According to r²SCAN on r²SCAN+rVV10 geometries, a surface Zr atom (bonded to 6 O, and to F of the adsorbate; 0.8 Å below the adsorbate-free surface's top heavy atom; one of 2 alike) beside reacted CF2 (split into CF (on O and Zr) and F (on Zr)) on ZrO2(-111) (monoclinic, clean surface) (coverage 0.75 per nm²) (remark: other products may be lower) has a Bader charge of Zr (ground state) of 2.66 e, a Bader charge of Zr (with the core hole, counting its charge) of 2.71 e and a range of the initial-state Zr 3d5/2 shifts over the like atoms (highest less lowest) of 0.12 eV.